{"formula": "Mn3Ga2Al", "sg": "Cmmm", "xc": "r2SCAN meta-GGA", "length of lattice vector a [Å]": 3.798, "length of lattice vector b [Å]": 11.41, "length of lattice vector c [Å]": 3.729, "mass per unit volume [g/cm3]": 6.809, "mean NN distance [Å]": 2.656, "shortest interatomic distance d_min [Å]": 2.652}